Computed values

When Mg2TiSiO6 (R3) (-3% uniaxial strain along [1-100]) is calculated with RPBE, the average volume per atom is 9.9 Å^3/atom.

When YScGaN3 (P3m1) is calculated with DFT-PBE, the low-frequency dielectric constant is 58.0.